Within r2SCAN+rVV10, AsSeCl (space group P21/c) is found to have an n-type DOS effective mass of 0.71 m₀, an effective conduction band density of states (300 K) of 1.5e+19 cm⁻³, a gap to the next-higher conduction band of 0.12 eV, a hole eff. mass of 1.0 m₀, a hole DOS effective mass of 1.7 m₀ and a NV (300 K) of 5.6e+19 cm⁻³.

BaTaF7 (space group P21/c) was studied in r²SCAN, where its n-type DOS effective mass equals 17 m₀, its effective conduction band density of states (300 K) equals 1.7e+21 cm⁻³, its gap to the next-higher conduction band equals 0.00 eV, its hole eff. mass equals 3.1 m₀, its hole DOS effective mass equals 9.6 m₀ and its NV (300 K) equals 7.5e+20 cm⁻³.

CaMnO3 (space group Cmcm) was studied in r2SCAN+U, where its n-type DOS effective mass equals 5.7 m₀, its effective conduction band density of states (300 K) equals 3.4e+20 cm⁻³, its energy difference from the first conduction band to the next with the same spin equals 0.11 eV, its spin splitting between the conduction band edges equals 0.58 eV, its hole eff. mass equals 2.8 m₀ and its hole DOS effective mass equals 3.3 m₀.

Within r²SCAN, the potassium copper zinc fluoride K4CuZn3F12 (space group Im-3m) is found to have an n-type DOS effective mass of 18 m₀, an effective conduction band density of states (300 K) of 1.9e+21 cm⁻³, an energy difference from the first conduction band to the next with the same spin of 2.47 eV, a hole eff. mass of 5.5 m₀, a hole DOS effective mass of 4.6 m₀ and a NV (300 K) of 2.4e+20 cm⁻³.

Within r2SCAN+rVV10, BSeF (space group C2/m) is found to have an n-type DOS effective mass of 1.2 m₀, an effective conduction band density of states (300 K) of 3.2e+19 cm⁻³, a gap to the next-higher conduction band of 2.64 eV, a hole eff. mass of 0.46 m₀, a hole DOS effective mass of 1.6 m₀ and a NV (300 K) of 5.2e+19 cm⁻³.

the rubidium yttrium iron bromide RbYFeBr6 (space group C2) was studied in r2SCAN+U+rVV10, where its n-type DOS effective mass equals 19 m₀, its effective conduction band density of states (300 K) equals 2e+21 cm⁻³, its energy difference from the first conduction band to the next with the same spin equals 0.22 eV, its hole DOS effective mass equals 15 m₀, its NV (300 K) equals 1.4e+21 cm⁻³ and its energy offset ΔE to the next same-spin valence band equals 0.34 eV.

Within r²SCAN, the sodium silver yttrium fluoride NaAg2YF6 (space group C2/m) is found to have an n-type DOS effective mass of 0.57 m₀, an effective conduction band density of states (300 K) of 1.1e+19 cm⁻³, a gap to the next-higher conduction band of 3.32 eV, a hole eff. mass of 11 m₀, a hole DOS effective mass of 12 m₀ and a NV (300 K) of 1e+21 cm⁻³.

BaB2S4 (space group P21/c) was studied in r²SCAN, where its n-type DOS effective mass equals 1.1 m₀, its effective conduction band density of states (300 K) equals 3e+19 cm⁻³, its gap to the next-higher conduction band equals 0.02 eV, its hole eff. mass equals 1.8 m₀, its hole DOS effective mass equals 3.2 m₀ and its NV (300 K) equals 1.4e+20 cm⁻³.